With B2GP-PLYP-D3(BJ)//ωB97X-D3(BJ), we obtain for the gas-phase dissociative electron attachment e⁻ + SiMeF → SiMe⁻ + F (remark: not checked against measurements) a thermochemical threshold energy at 0 K of 5.51 eV.
Calculations on the reaction Co(tmeda)Cl2* + Al* → Co(tmeda)Cl* + AlCl* on Al/Co-terminated CoAl(110) (tmeda: tetramethylethylenediamine) with harmonic transition-state theory on RPBE//rev-vdW-DF2 (remark: may include the slab's own magnetism; the path may rise further; only an estimate, as no saddle converged; further bonds break past the saddle) yield a log10 of the forward rate constant in s⁻¹ (200 °C, per site at unit coverages) of 5.2, a log10 of the forward rate constant in s⁻¹ (300 °C, per site at unit coverages) of 6.4 and a log10 of the forward rate constant in s⁻¹ (400 °C, per site at unit coverages) of 7.2.
With HSE, we obtain for sulfur incorporated on the oxygen sublattice (S_O) in ZnGaInO4 (P2/m) (Ga and Zn ordered in rows, charge +1, spin 1/2, on the O site with 2 Ga and 2 Zn at a mean 2.03 Å, about Cs symmetry, nucleus: Zn with 4 O at 1.91 to 2.02 Å and 1 S at 2.46 Å, 2.46 Å from the atom with the most spin) (remark: this charge is never the stable one; the isotropic part lacks core polarization) a principal ⁶⁷Zn hyperfine value (smallest in size) of -21.3 MHz, a principal ⁶⁷Zn hyperfine value (middle in size) of -37.5 MHz and a principal ⁶⁷Zn hyperfine value (largest in size) of -39.0 MHz.
Calculations on a shorted capacitor of wurtzite GaN (0001) between N-ended NbN(111) electrodes (8 cation planes thick, rock-salt NbN strained to fit the film, abrupt single-domain model, planes counted from the interface that the polarization points away from) with r2SCAN+rVV10 (remark: not checked against measurements) yield a density of states at the Fermi level in cation plane 1 of 0.0032 per eV per cation, a density of states at the Fermi level in cation plane 2 of 0.00023 per eV per cation, a density of states at the Fermi level in cation plane 3 of 4.2e-05 per eV per cation, a density of states at the Fermi level in cation plane 4 of 2.4e-05 per eV per cation, a density of states at the Fermi level in cation plane 5 of 7.2e-05 per eV per cation and a density of states at the Fermi level in cation plane 6 of 0.00030 per eV per cation.
Calculations on a Zn atom (bonded to 4 O; to 5 O without the defect; 2.01 Å from the defect) at an O vacancy (charge +2; the missing O was bonded to 1 Ga and 3 Zn; nearest metals Zn at 2.0 Å, Zn at 2.5 Å, Zn at 2.7 Å, Ga at 2.8 Å and Ga at 3.1 Å) in amorphous In-Ga-Zn oxide (In:Ga:Zn = 1:3:6) with r²SCAN (remark: not checked against measurements; a learned potential made the glass; includes a lasting rearrangement of the glass; without the cell's charged background, about 0.2 eV higher per unit of positive charge; with the core hole its sign may differ) yield an initial-state Zn 1s binding-energy shift (relative to its element's mean in the defect-free film) of 0.49 eV and an initial-state Zn 1s binding-energy shift (relative to the same atom without the defect) of -0.03 eV.
With ωB97X-D3(BJ), we obtain for gaseous GaMe2(dmae) (name: (2-dimethylaminoethoxo)dimethylgallium) a Hirshfeld charge on the Ga atom of 0.45 e, a Hirshfeld charge on each methyl ligand of -0.19 e and a Hirshfeld charge on the 2-dimethylaminoethoxo ligand of -0.06 e.
With r²SCAN, we obtain for aluminum diffusing interstitially in Ti2N (P42/mnm) (remark: not checked against measurements) a migration barrier (along [001]) of 0.08 eV, a migration barrier (in all three dimensions) of 2.27 eV and a solution energy at the highest saddle (against bulk Al) of 4.86 eV.
With scalar-relativistic r2SCAN, we obtain for the Mo–Au pair (neutral atoms, isolated) (lowest-lying state found, classical elastic scattering, repulsive part of the interaction, Mo initially at rest, vs. Au lab kinetic energy) (remark: not checked against measurements) a nuclear stopping cross section (at 305 eV) of 700 eV Å², a nuclear stopping cross section (at 916 eV) of 1380 eV Å², a nuclear stopping cross section (at 3053 eV) of 2720 eV Å² and a nuclear stopping cross section (at 9158 eV) of 4570 eV Å².
With HSE06-D3(BJ)//r2SCAN+rVV10, we obtain for the reaction O-H* + MoO2Br2 → O-MoO2Br* + HBr at a full inhibitor layer of bis(dimethylamino)dimethylsilane (bound by SiMe2(NMe2)2 + H* → SiC4H12N* + C2H7N; 1.8 per nm²) on amorphous Al2O3 with 7.2 OH per nm² (1.11 nm² cell) (remark: not checked against measurements; one patch of a glass that a learned potential made; the slab has a lower form) a reaction energy (from the separated reactants to the separated products) of -0.35 eV.
Calculations on initially clean bixbyite In2O3(111) with 1.7 O atoms per nm² each replaced by 2 F (1.78 nm² surface cell) with r2SCAN+rVV10 yield a shift of the vacuum level from the unmodified surface (against the potential deep in the slab) of 0.42 eV.
Calculations on an O atom (bonded to 2 In and 2 Zn; 2.86 Å from the defect) at interstitial H (charge -1; as a hydroxyl; nearest metals In at 2.2 Å, Zn at 2.4 Å, Zn at 2.5 Å, In at 2.5 Å and In at 2.9 Å) in amorphous In-Ga-Zn-O (In:Ga:Zn = 5:1:6) with r²SCAN (remark: such values missed their lab check; a learned potential made the glass; metals trap two of the electrons, and in HSE06 such forms are almost never as stable as charge +1; includes a lasting rearrangement of the glass) yield a quadrupole coupling C_Q of ¹⁷O of 4.45 MHz and a field-gradient asymmetry η of 0.84.
Calculations on gaseous NHMe⁻ (singlet, anion of: methylaminyl radical) with ωB97X-D3(BJ) yield a Hirshfeld charge on the CH3 group of -0.31 e and a Hirshfeld charge on the NH group of -0.69 e.
With LAK on r2SCAN geometries, we obtain for an O atom (bonded to 2 In and 2 Zn at 1.93 to 2.45 Å) in amorphous In-Ga-Zn-O (In:Ga:Zn = 1:1:2) (sample 6, generated by quenching, no defect introduced) (remark: such values missed their lab check; a learned potential made the glass) a quadrupole coupling C_Q of ¹⁷O of -3.26 MHz.
With HSE06 + a hydrogenic model with r2SCAN's band mass, we obtain for a hydrogen interstitial defect (H_i) in wurtzite CdSe (P63mc) (remark: spin-orbit coupling matters here, and is left out) a transition level above valence band (+1/0) of 1.57 eV and a transition level below conduction band (+1/0) of 0.02 eV.
With HSE, we obtain for an O vacancy near the interface of orthorhombic Hf0.5Zr0.5O2(100) on amorphous SiO2 (at a depth of 4.4 Å in amorphous SiO2 from interface 1, 2-fold coordinated by Si) (remark: one site in one model; not converged with the cell's size; this method missed its lab check; includes rebonding) a mass-weighted displacement ΔQ between the charge states (+2/0) of 11.2 amu^½ Å.
With r2SCAN ΔSCF, we obtain for an In atom (with a share of the trapped electrons; neighbours O at 2.10, 2.15, 2.15 and 2.18 Å; nearest metal In at 2.91 Å; 1.9 Å from the defect) at an O vacancy (charge 0; the missing O was bonded to 4 In; nearest metals In at 1.9 Å, In at 2.2 Å, In at 2.6 Å, In at 2.7 Å and Zn at 3.2 Å) in amorphous In-Ga-Zn-O (In:Ga:Zn = 2:1:1) (remark: not checked against measurements; a learned potential made the glass) a core-level In 3d binding-energy shift (relative to its element's mean in the defect-free film) of -0.41 eV.
With ωB97M-V/SMD//B3LYP-D4 with 12 explicit outer waters and a learned potential's vibrations, we obtain for the aqueous conversion of [Bi(C2H8N2)(H2O)5]³⁺ (capped trigonal prismatic, singlet, ligand bound by 2 amine N) to [Bi(C2H8N2)(H2O)6]³⁺ (dodecahedral, singlet, ligand bound by 2 amine N) (balanced by liquid water; ligand, in any protonation state: ethylenediamine) (remark: not checked against measurements; unsure by about 10 kJ/mol) a standard Gibbs energy change at 25 °C of 1.0 kJ/mol.
Calculations on a regular near-interfacial C-C bond in SiO2-on-4H-SiC model 4 (polar basal planes) (1.1 Å into the 4H-SiC from interface 1, the Si face, (0001), of 4H-SiC against SiO2, at a site bonded to 1 C + 3 Si) with TASK (remark: one site in one model; the same calculation in HSE06 missed its lab check) yield an effective correlation energy U (charge -1) of -0.57 eV.
Calculations on an In atom (neighbours O at 2.00, 2.12, 2.16 and 2.19 Å; nearest metal Ga at 2.83 Å; 1.94 Å from the defect) at an O vacancy (charge +1; the missing O was bonded to 3 In and 1 Ga; nearest metals Ga at 1.5 Å, In at 1.9 Å, In at 2.3 Å, In at 2.9 Å and Ga at 3.7 Å) in amorphous In-Ga-Zn-O (In:Ga:Zn = 3:2:1) with r²SCAN (remark: not checked against measurements; a learned potential made the glass; this method's Ga and In couplings were 30 to 70% too small in two measured radicals; the isotropic part lacks core polarization; this form is never the stable one in HSE06) yield an isotropic ¹¹⁵In hyperfine coupling of 786 MHz, a principal ¹¹⁵In hyperfine value (smallest in size) of 727 MHz, a principal ¹¹⁵In hyperfine value (middle in size) of 731 MHz and a principal ¹¹⁵In hyperfine value (largest in size) of 900 MHz.
With binary-encounter-Bethe (BEB) theory on Hartree-Fock orbitals with an ωB97M-V threshold, we obtain for gaseous MnCl(CO)5 (name: pentacarbonylchloromanganese) (remark: not checked against measurements; its ionization threshold is unsure; Hartree-Fock's electronic state may differ from DFT's) an electron-impact ionization rate coefficient (Maxwellian electrons, kT = 2 eV) of 4.9e-16 m³/s, an electron-impact ionization rate coefficient (Maxwellian electrons, kT = 3 eV) of 3.3e-15 m³/s, an electron-impact ionization rate coefficient (Maxwellian electrons, kT = 5 eV) of 2e-14 m³/s and an electron-impact ionization rate coefficient (Maxwellian electrons, kT = 10 eV) of 1.1e-13 m³/s.
Calculations on an O vacancy holding one H (charge 0; as H on metal; the missing O was bonded to 1 In and 2 Ga; nearest metals Ga at 1.8 Å, Ga at 2.0 Å, In at 2.1 Å, Ga at 3.6 Å and Ga at 3.6 Å) in amorphous In-Ga oxide (In:Ga = 1:5) with HSE06 on r2SCAN geometries (remark: not checked against measurements; a learned potential made the glass; it may ionize in a larger cell; this form is never the stable one in HSE06) yield a standard deviation of the whole ESR pattern from In, Ga and H hyperfine splittings of 161.6 mT, a standard deviation of the whole ESR pattern from In, Ga and H hyperfine splittings (without the nucleus that adds most) of 23.1 mT and a participation ratio of the spin (as a share of a cell of about 180 atoms) of 0.020.
With harmonic transition-state theory on RPBE//rev-vdW-DF2, we obtain for the surface reaction Ta(HI)(NH)I4* → Ta(NH)I4* + HI* on the N termination of ε-phase TaN(10-11) (remark: a reactant or product has no intact minimum; further bonds break past the saddle) a log10 of the backward rate constant in s⁻¹ (300 °C, per site at unit coverages) of -12.8.
Calculations on a Ga atom (bonded to 5 O at 1.88 to 2.08 Å; 0.4 Å into the β-Ga2O3 from the interface) in a stack of amorphous Al2O3 on β-Ga2O3(-201) with PBEsol ΔSCF on HSE06 geometries (remark: atoms' shifts narrowly missed their lab check; one small model of the interface; the glass has partly ordered) yield a core-level Ga 2p binding-energy shift (relative to the mean line inside the β-Ga2O3) of -0.04 eV, an initial-state part of the Ga 2p shift (relative to the mean line inside the β-Ga2O3) of -0.06 eV and a final-state (screening) part of the Ga 2p shift (relative to the mean line inside the β-Ga2O3) of 0.02 eV.
Calculations on a Zn atom (bonded to 4 O; 2.90 Å from the defect) at an O vacancy (charge +2; the missing O was bonded to 4 Zn; nearest metals Zn at 1.7 Å, Zn at 2.1 Å, Zn at 2.9 Å, Zn at 2.9 Å and Zn at 3.0 Å) in amorphous oxide of In and Zn in the atomic ratio 1:5 with r²SCAN (remark: not checked against measurements; a learned potential made the glass; without the cell's charged background, about 0.2 eV higher per unit of positive charge; with the core hole its sign may differ) yield an initial-state Zn 1s binding-energy shift (relative to its element's mean in the defect-free film) of -0.24 eV and an initial-state Zn 1s binding-energy shift (relative to the same atom without the defect) of -0.23 eV.